Simulation summary

Calculations on the reaction Ir(EtCp)(chd)* → Ir(chd)* + (EtCp)* on Ir(111) precovered with 5.6 CO per nm² (1.61 nm² cell, chd: 1,3-cyclohexadiene) with RPBE//rev-vdW-DF2 (remark: DFT didn't follow the whole path; the saddle is mainly another motion than the bond's breaking; the reactant is unbound in this method, so this means little) yield a barrier height from the adsorbed reactant to the transition state of 1.94 eV.
With RPBE//rev-vdW-DF2, we obtain for cleavage of the bond between Al and one CH₃CH(CH₂)CH₃ ligand in Al(CH₃CH(CH₂)CH₃)2(Me-amd)* yielding Al(CH₃CH(CH₂)CH₃)(Me-amd)* and CH₃CH(CH₂)CH₃* on the Al/Ru termination of RuAl(110) (Me-amd: N,N'-dimethylacetamidinate) (remark: the reactant is unbound in this method, so this means little) a barrier height from the adsorbed reactant to the transition state of 0.51 eV.
With rev-vdW-DF2, we obtain for the reaction CoCp(CO)2* → Co(CO)2* + (Cp)* on Co/Si-terminated CoSi(100) precovered with 6.4 Cl per nm² (in-plane cell area 1.56 nm²) (remark: this method missed its lab check on clean surfaces' barriers; the surface itself rearranges; the layer rearranges into a higher form than its reference, and a lower one may exist; DFT didn't follow the whole path) a barrier height from the adsorbed reactant to the transition state of 1.59 eV.
Calculations on HCOOH* → HCO* + OH* on rhodium(111) with a preadsorbed acac layer of 1.3 acac per nm² (1.57 nm² cell, acac: acetylacetonate) with rev-vdW-DF2 (remark: this method missed its lab check on clean surfaces' barriers; the barrier may be too high, as the path starts above the reactants' lowest state) yield a barrier height from the adsorbed reactant to the transition state of 0.59 eV and a reverse Ea relative to isolated adsorbed products of 0.71 eV.
With rev-vdW-DF2, we obtain for the splitting of surface-bound CH₃O into surface-bound CH₃ and one oxygen adatom on the molybdenum/silicon-terminated (110) face of tetragonal MoSi₂ (remark: this method missed its lab check) a barrier height from the adsorbed reactant to the transition state of 1.21 eV.
With rev-vdW-DF2, we obtain for the reaction C2H4* → 2 CH2* on Al-terminated D023-ZrAl3(110) (remark: this method missed its lab check) a barrier height from the adsorbed reactant to the transition state of 1.67 eV and an apparent activation energy relative to the gas-phase reactant of 0.64 eV.
Calculations on the reaction Mo(N(CH3)2)2N* → Mo(N(CH3)2)2* + N* on Mo/N-terminated β-Mo2N(001) with r2SCAN+rVV10//rev-vdW-DF2 (remark: the same calculation in rev-vdW-DF2 missed its lab check) yield a barrier height from the adsorbed reactant to the transition state of 1.51 eV.
Calculations on the cleavage of CH₃CH₂CH* into CH₃CH₂C* and H* on the Al/Cu-terminated (101) surface of θ-phase CuAl₂ with optB88-vdW//rev-vdW-DF2 (remark: the same calculation in rev-vdW-DF2 missed its lab check) yield a barrier height from the adsorbed reactant to the transition state of 1.20 eV.